Simulation summary

N-doped tetragonal (P42/nmc) HfO2 with N on 3.12% of anion sites and charge-compensating O vacancies on 1.56% of O sites, epitaxially constrained to the polar phase's 0% biaxially strained (001) plane, in its own most stable orientation, Hf32O61N2 cell by r2SCAN+rVV10 (remark: this method missed its lab check; the tetragonal cell is distorted, and is tetragonal only on average) => energy difference from the polar Pca2_1 film, E − E_film(Pca2_1) 59.8 meV per formula unit
cubic AlNi (Pm-3m), O at a vacancy of Ni near Ni on Al's site by LAK + defect scattering theory (remark: not checked against measurements) => residual resistivity per atomic percent in the dilute limit 16.3 μΩ cm per at.%
hydroxylated monoclinic HfO2(-111) slab carrying 2.3 bridging and 2.3 terminal OH groups per square nanometer, band of the Hf-O stretch of OH bonded to Hf (one mode per cell) at the reacting site after the step O-H* + O-Hf(OH)3* → (O)2Hf(OH)2* + H2O (earlier: HfCl4 binds at O-H and loses Cl as HCl, then H2O replaces the grafted group's Cl with OH, releasing HCl (three times)), simulation cell of 1.3 nm² by PBEsol (remark: such values missed their lab check in r2SCAN+rVV10; the product may have lower forms) => wave number (harmonic) 678 cm-1
atomic nitrogen incorporated interstitially just below the Si-terminated (011) facet of PtSi, axis convention b < a < c, θ(N) = 1.3 nm⁻², preferred site 0–2.37 Å deep by RPBE on rescaled rev-vdW-DF2 geometries (remark: the same calculation in rev-vdW-DF2 missed its lab check on pure metals; a whole plane shifted sideways, so it may depend on the slab's size; reference state: metastable, as a structure with a displaced host atom lies lower) => energy relative to adsorbed N -0.17 eV
tetragonal N3Ta4 (I4/mmm), Ga diffusing interstitially, NaCl-derived structure with ordered structural vacancies by PBEsol on r2SCAN geometries (remark: not checked against measurements; a lower path may be missing) => barrier to migration parallel to the (001) plane 4.49 eV, upper bound on the 3D migration barrier 5.26 eV, formation energy of the highest transition state for Ga migration, referenced to bulk Ga 8.85 eV
InGaZnO4 (P2/m), Ga on Zn's site next to Zn on Ga's site, with its cations ordered, net spin 1 μB at charge +1 and 0 μB at charge 0, in a metastable form at charge +1 by HISS => ΔQ (+1/0) 3.39 amu^½ Å, largest single-atom relaxation between charge states +1 and 0 0.19 Å
Si(110):H (1 H per top Si), etch step (*Si)(*SiH)SiH2 + H(g) → (*Si)SiH3 + *SiH• (H• breaking the Si-Si chain bond; once the site has reacted with 1 H2), in-plane cell area of 1.25 nm² by HSE06-D3(BJ)//r2SCAN+rVV10 with a CCSD(T) cluster correction (remark: not checked against measurements) => product energy minus the sum of the isolated reactant energies -0.95 eV
cleavage of the Si–O bond in the Ga silicate model cluster SiF3-OGa(OH)2(H2O) by aqueous HF2⁻, 3 additional explicit water molecules, 1 M etchant, associative mechanism by r2SCAN-D4/SMD//B3LYP-D4 (remark: this method missed its lab check; in ωB97M-V/SMD it lies below a neighboring minimum, so is no barrier from that side; includes the metal's uptake of water; the metal may hold too few waters; forms with a further bridge, which can be much lower, were left out) => free energy of the second transition state (2 hydrogen transfers) with respect to the isolated reactants at 25 °C -46.4 kJ/mol, Gibbs free energy change at 25 °C from the separated reactants to transition state 4 (in which 3 H transfers occur) -40.5 kJ/mol
the aqueous cleavage of the Hf-O bond of Hf(OH)3-OZr(OH)3 (a cluster model of doped or mixed HfO2) by H3PO4, 3 further explicit waters, etchant at 1 mol/L, an alternative to the lowest path found, a path on which the metal first binds the new group by ωB97M-V/SMD//B3LYP-D4 (remark: this method missed its lab check; a structure keeps a stray imaginary mode; the metal has fewer neighbors than in many solids, so may react far more easily than its film; the metal may hold too few waters; ωB97M-V's barriers on metals are below measured ones; forms with a further bridge, which can be much lower, were left out) => activation free energy at 25 °C (largest rise from the reactants or any earlier minimum) 59.0 kJ/mol
wurtzite GaN (P63mc), F on N's site next to Mn on Ga's site, charge +1, Cs symmetry, atom: the defect's F, with 3 Ga and 1 Mn as neighbours by HSE06 at r2SCAN's lattice => Einstein wavenumber ν̃_E in the stiffest direction with the remaining atoms held fixed 263 cm-1
quartz (O2Si) (P3221), Ge–Mg complex (Ge_Si–Mg_Si), ground-state configuration in each charge state by DD-r2SCAN (remark: depends on the cell's size; its two charges lie on unlike sites or axes; not checked against measurements) => d(ET − EV)/dp, 0/-1 level -34 meV/GPa, pressure coefficient of EC − ε(0/-1) 163 meV/GPa
dissociation of adsorbed Al(N(CH3)2)Br2 into adsorbed AlBr2 and adsorbed N(CH3)2 on Al-terminated D023-ZrAl3(110) by rev-vdW-DF2 (remark: this method puts whole depositions too far uphill) => surface reaction energy ΔE, each adsorbate in its own cell -0.01 eV
gaseous Fe(CO)3(NCMe)⁻, doublet, rearranged, anion of: (acetonitrile)tricarbonyliron by ωB97X-D3(BJ) => net atomic charge of iron in the Hirshfeld scheme -0.07 e, Hirshfeld spin density on Fe 1.07
interstitial O2 molecule in a-InGaZnO of composition In:Ga:Zn = 2:1:3, sites beside voids, averaged by DD-PBE0 (remark: a learned potential made the glass; not checked against measurements, and a related check on crystals missed) => effective U parameter (correlation energy) 0.13 eV
RuAl(110) bearing 4.0 Cl per nm² on the terrace, etch step *RuCl3 + *Cl → RuCl4(g) (the Ru is an adatom, and takes Cl from the terrace), cell area 1.00 nm² by r2SCAN+rVV10 (remark: not checked against measurements; r2SCAN+rVV10's magnetism here may be an artefact) => reaction barrier 0.02 eV, energy barrier of the back reaction from the adsorbed products 0.52 eV
single Cu adatom on the Al(111) surface whose outermost layer is one-quarter Ta by transition-state theory on r2SCAN+rVV10 (remark: not checked against measurements; the adatom is metastable, as it's lower once it enters or rearranges the surface; the added element's arrangement is assumed) => surface-diffusion hop rate per path, lowest-barrier direction, 25 °C 4e+07 s⁻¹, surface-diffusion hop rate per path, lowest-barrier direction, 100 °C 3.4e+08 s⁻¹, surface-diffusion hop rate per path, lowest-barrier direction, 250 °C 4e+09 s⁻¹, surface-diffusion hop rate per path, lowest-barrier direction, 400 °C 1.5e+10 s⁻¹
a-Si:H with 10 at.% H (H12Si108 model), reaction Si-Si + H2S → Si-SH + H-Si of one molecule with one Si-Si bond, one bond picked for low ETS, r = 2.35 Å, attacked Si coordination: 4 Si, leaving Si coordination: 4 Si at 99°/104°/119° to the bond by transition-state theory on r2SCAN+rVV10 (remark: not checked against measurements; a learned potential made the glass; may be several orders of magnitude too high; the highest of 2 saddles; no tunnelling or back reaction) => log₁₀ of the elementary-step rate constant in s⁻¹ once the molecule has reached the bond, at 25 °C 1.7
3C-SiC (F-43m), B on Si's site next to B on Si's site, 3C polytype, charge -1, spin 1/2, about Cs symmetry, nucleus: B with 3 C at 1.65 to 1.66 Å, part of the defect, 2.48 Å from the atom with the most spin by HSE06 (remark: in a test radical the isotropic part was over 25% off the all-electron value) => smallest-magnitude ¹¹B A-tensor principal component 3.74 MHz, intermediate-magnitude principal value of the ¹¹B hyperfine tensor -7.15 MHz, largest-magnitude principal value of the ¹¹B hyperfine tensor -7.19 MHz, core polarisation term of the ¹¹B isotropic HFCC -2.58 MHz
Zn and Mo co-doped wurtzite AlN (25% and 8.33% of cation sites, respectively), no applied stress, one quasirandom Al32Zn12Mo4N48 supercell, single-domain homogeneous reversal by way of the h-BN-type structure by HSE06 on r2SCAN+rVV10 geometries (remark: an electronic state is unsure; a structure has almost no gap, so the k-mesh may be too coarse; a structure wasn't relaxed in its final electronic state) => calculated VBM–CBM gap (at the transition state) 0.38 eV
bare hexagonal La2O3(0001), N atom (bonded to 2 C and Hf, and to La of the surface; one of 3 alike) of intact adsorbed HfCp(NMe2)3, coverage 0.83 per nm² by r2SCAN on r2SCAN+rVV10 geometries (remark: a little less sure, as it converged slowly) => atoms-in-molecules (AIM) charge on N with the core vacancy present and its charge counted -1.20 e, change in adsorbate Bader electron population from the ground state to the core-hole state (overestimates electron transfer) 0.17
amorphous ternary oxide containing gallium and zinc in a mole ratio of 2 to 1, O atom (bonded to 2 Ga and 1 Zn at 1.82 to 1.92 Å), defect-free quenched configuration #7 by HSE06 on r2SCAN geometries (remark: such values missed their lab check; a learned potential made the glass) => ¹⁷O QCC (C_Q) 5.20 MHz
formation of IrO(CH2CHCH2)(CO)2 and N2 from Ir(CH2CHCH2)(CO)2 and N2O by gas-phase O-atom transfer by ωB97X-D3(BJ) => length of the newly formed Ir–O bond in the first product 1.74 Å, Ir-O Mayer BO (bond formed, product 1) 1.71, Hirshfeld charge q(Ir) in the first product 0.30 e
a single W adatom on monolayer WSe2 under 1.5% of biaxial tension by HSE06+D3(BJ)//r2SCAN+rVV10 (remark: the same calculation in r2SCAN+rVV10 missed its lab check on metal adatoms; the adatom is metastable, as it's lower once it enters or rearranges the surface) => adatom adsorption energy E_ads (gas-phase atom as zero, negative if bound) -1.453 eV
Si-terminated hexagonal MoSi2(10-11) with Pd in place of one Si atom 2.7 Å below the surface by rev-vdW-DF2 (remark: this method missed its lab check on pure metals) => formation energy of substitutional Pd on the Si site (referenced to the elemental solids) 1.00 eV, solute segregation energy (zero at the corresponding site 4.5 Å deep, negative where this site is more stable) -0.32 eV
bare Ir(111), surface Ir atom (bonded to 9 Ir, and to C of the adsorbate; 0.1 Å above the adsorbate-free surface's top heavy atom) beside the adsorbed product of the step AlMe2(OiPr) → AlMe(OiPr)* + Me*, coverage 0.98 per nm² by PBEsol ΔSCF on r2SCAN+rVV10 geometries (remark: its lab check passed, but had no case like this; the product may have lower forms) => binding energy of the Ir 4f7/2 photoemission line (zero at the Fermi level, calibrated using one measured line) 60.50 eV, Ir 4f7/2 relative binding energy (substrate line set to zero) -0.31 eV
gaseous ZnH(OEt), name: ethoxohydridozinc by G0W0@ωB97X-D3(BJ)//ωB97X-D3(BJ) => negative of the energy of occupied level 1 relative to vacuum, counted from the highest, degenerate levels grouped 9.8 eV
a single Zr adatom on bare MgO(100) by rev-vdW-DF2 (remark: the same calculation in r2SCAN+rVV10 missed its lab check on metal adatoms; functionals disagree on its spin) => adatom adsorption energy E_ads (gas-phase atom as zero, negative if bound) -2.059 eV
the first transition state in the aqueous cleavage of the Si-N bond of Si(CH3)(OH)2-NHSiH3 (a cluster model of SiCN) by HF with H3PO4, 3 further explicit waters, etchant at 1 mol/L, its parts already together, associative path; at this point: Si-F forms and H transfer by B3LYP-D4/C-PCM => Si–N distance to the leaving group 1.893 Å, magnitude of the imaginary wavenumber 230 cm-1, bond-forming Si–F distance 2.350 Å, forming bond–leaving group bond angle 169 °
amorphous form of AlOF, ligand transfer F* + B(CH3)3 → CH3* + BF(CH3)2, which hands CH3 to a top Al atom (originally bonded to 4 F and 2 O), cell area 1.39 nm² by rev-vdW-DF2//r2SCAN+rVV10 (remark: r2SCAN+rVV10 missed its lab check on barriers; one site of one small amorphous model; the starting site has a lower form) => activation barrier relative to the adsorbed state 1.45 eV, relative energy of the transition state, with the separated reactants as zero 1.15 eV, energy barrier of the back reaction from the adsorbed products 0.15 eV
tetragonal AlTi (P4/mmm), He interstitial, p(He) = 1 bar, compound formation neglected by r2SCAN (remark: not checked against measurements; run without spin, though r2SCAN would give the crystal moments) => base-10 logarithm of the solid solubility of helium at 100 °C in atoms per matrix atom -54.9, base-10 logarithm of the solid solubility of helium at 400 °C in atoms per matrix atom -33.1, base-10 logarithm of the solid solubility of helium at 800 °C in atoms per matrix atom -23.0
6-layer stack of BN in Ab Ca Ab Bc Ca Ab stacking, site letters run upward through the stack, cations lowercase and anions uppercase by optB86b-vdW (remark: not checked against measurements) => mean electrostatic potential at the atomic positions in layer 2 referenced to that in layer 1 (bottom layer counted first) -112.5 mV, mean electrostatic potential at the atomic positions in layer 3 referenced to that in layer 2 (bottom layer counted first) 141.7 mV, mean electrostatic potential at the atomic positions in layer 4 referenced to that in layer 3 (bottom layer counted first) 146.3 mV, mean electrostatic potential at the atomic positions in layer 5 referenced to that in layer 4 (bottom layer counted first) 144.9 mV, mean electrostatic potential at the atomic positions in layer 6 referenced to that in layer 5 (bottom layer counted first) 117.9 mV
substitutional N on an O site near the amorphous SiO2/amorphous InGaZnO4 interface, at a depth of 2.5 Å in amorphous InGaZnO4 from interface 1, with 1 Ga, 1 In and 1 Zn nearest neighbors by r2SCAN (remark: one site in one model; a nearby site is lower; a lower state of another sort isn't counted; includes a wider rearrangement of the stack; not converged with the cell's size; an unsure charge correction; the same calculation in HSE06 missed its lab check) => Hubbard U of the defect level, U_eff, with q = +3 as the middle charge state -0.56 eV